DFT results

We ran r2SCAN on r2SCAN+rVV10 geometries on intact adsorbed benzotriazole on Ru(0001) with one hcp-bound O atom per four top-layer Ru atoms (2×2 periodicity) (adsorbate coverage of 0.99 per nm²) and found that its WF after adsorption is 3.74 eV.
We ran r2SCAN on r2SCAN+rVV10 geometries on reacted Br2 (split into 2 × Br (on Al and Ni)) on clean (110) surface of NiAl (adsorbate coverage of 1.08 per nm²) (remark: other products may be lower) and found that its WF after adsorption is 4.61 eV.
We ran r2SCAN on r2SCAN+rVV10 geometries on intact adsorbed HfI4 on clean Ir(111) surface (adsorbate coverage of 0.98 per nm²) (remark: partly dissociated, with a bond stretched by over 18%; at best metastable, as a reacted form is lower) and found that its WF after adsorption is 4.44 eV.
When intact adsorbed acetylacetone (enol) on clean (100) surface of TiN (adsorbate coverage of 0.86 per nm²) is calculated with r2SCAN on r2SCAN+rVV10 geometries, the WF after adsorption is 3.14 eV.
We ran r2SCAN on r2SCAN+rVV10 geometries on intact adsorbed HfBr4 on clean Mo(110) surface (adsorbate coverage of 0.89 per nm²) (remark: partly dissociated, with a bond stretched by over 18%) and found that its WF after adsorption is 4.09 eV.
We ran r2SCAN on r2SCAN+rVV10 geometries on intact adsorbed Si3H8 on bare Cu(111) (coverage 1.14 per nm²) (remark: partly dissociated, with a bond stretched by over 18%) and found that its WF after adsorption is 4.47 eV.
We ran r2SCAN on r2SCAN+rVV10 geometries on adsorbed atomic Br on clean Rh(111) surface (adsorbate coverage of 1.01 per nm²) and found that its WF after adsorption is 5.02 eV.
When intact adsorbed MeOH on bare W(110) (coverage 0.88 per nm²) is calculated with r2SCAN on r2SCAN+rVV10 geometries, the WF after adsorption is 4.11 eV.
When intact adsorbed MoO2Cl2 on clean (110) surface of RuAl (adsorbate coverage of 1.00 per nm²) is calculated with r2SCAN on r2SCAN+rVV10 geometries (remark: partly dissociated, with a bond stretched by over 18%; at best metastable, as a reacted form is lower), the WF after adsorption is 4.92 eV.
When intact adsorbed AlEt3 on clean (010)-oriented NiSi surface (Pnma convention, b shorter than a and c) (adsorbate coverage of 0.89 per nm²) is calculated with r2SCAN on r2SCAN+rVV10 geometries (remark: the thin slab distorts; the surface is metastable, as it has a lower form; at best metastable, as a reacted form is lower), the WF after adsorption is 4.45 eV.
When reacted InMe3 (split into CH3In (on Co) and 2 × CH3 (on Co)) on clean Co(0001) surface (adsorbate coverage of 1.19 per nm²) is calculated with r2SCAN on r2SCAN+rVV10 geometries (remark: other products may be lower), the WF after adsorption is 3.84 eV.
When reacted MoF6 (split into F4Mo (on Si and Ti) and 2 × F (on Ti)) on clean C54 TiSi2(001) surface (adsorbate coverage of 0.64 per nm²) is calculated with r2SCAN on r2SCAN+rVV10 geometries (remark: the thin slab distorts; the surface is metastable, as it has a lower form; other products may be lower), the WF after adsorption is 4.76 eV.
We ran r2SCAN on r2SCAN+rVV10 geometries on intact adsorbed acetic acid on clean CoSi2(111) with the surface stacking sequence Si/Co/Si (adsorbate coverage of 0.91 per nm²) (remark: at best metastable, as a reacted form is lower) and found that its WF after adsorption is 4.01 eV.